Formula & Space group & Theory & Enthalpy of mixing ΔH$_{mix}$ from the Pm$\bar{3}$m end members Fe$_{3}$Ga and Fe$_{3}$Al [meV per atom] & Hill-averaged Poisson ratio & Speed of sound (longitudinal, polycrystalline) [km/s] & Polycrystalline transverse sound velocity [km/s] & θ$_{D}$ from elastic constants [K] \\
\hline
Fe$_{9}$Al$_{2}$Ga & P$\bar{3}$m1, No. 164 & DFT (PBEsol) & 1.218 & 0.353 & 5.946 & 2.837 & 418.8 \\